crystal  space group  functional  result  measured
orthorhombic W4Co2InSn  Cmcm, #63  DFT (r2SCAN)  density 13.52 g/cm³; energy above competing phases 110 meV/atom; cohesive energy 5.77 eV/atom; states at Fermi level 0.33 per eV per atom  -
orthorhombic SrRhAl4  Cmcm, #63  DFT (r2SCAN)  density 4.21 g/cm³; energy above competing phases 109 meV/atom; cohesive energy 4.10 eV/atom; states at Fermi level 0.39 per eV per atom  -
orthorhombic V3C2  Cmcm, #63  DFT (PBEsol)  density 6.17 g/cm³; energy above competing phases 7 meV/atom; states at Fermi level 0.47 per eV per atom  -
triclinic Sr16CuCr7W8O48  P-1, #2  r2SCAN+U  density 6.92 g/cm³; energy above competing phases 30 meV/atom  -
monoclinic K2La2Zr3O10  P21/c, #14  DFT (r2SCAN)  density 5.10 g/cm³; energy above competing phases 17 meV/atom; cohesive energy 6.65 eV/atom  -
Y2Cu2O2(OH)SeS  P-3m1  r2SCAN+D4  density 5.12 g/cm³; states at Fermi level 0.269 per eV per atom  -
Ga27As26N  P1  DFT (r2SCAN)  density 5.33 g/cm³; energy above competing phases 28 meV/atom; cohesive energy 3.32 eV/atom  -
trigonal Mg3Zr12O2  P-3c1, #165  DFT (r2SCAN)  density 5.58 g/cm³; cohesive energy 5.30 eV/atom; states at Fermi level 0.80 per eV per atom  -
orthorhombic KCdCl3  Pnma, #62  r2SCAN+rVV10  density 3.42 g/cm³; energy above competing phases -29 meV/atom; cohesive energy 3.06 eV/atom  density 3.33 g/cm³ (E24)
cubic Na2Ge2O3  I213, #199  DFT (r2SCAN)  density 3.91 g/cm³; energy above competing phases 119 meV/atom; cohesive energy 4.18 eV/atom  -
monoclinic Mg4In4SnTe12  C2, #5  r2SCAN+rVV10  density 4.95 g/cm³; energy above competing phases 43 meV/atom; cohesive energy 3.03 eV/atom  -
orthorhombic InAlO3  Pna21, #33  DFT (r2SCAN)  density 5.57 g/cm³; energy above competing phases 79 meV/atom; cohesive energy 5.40 eV/atom  -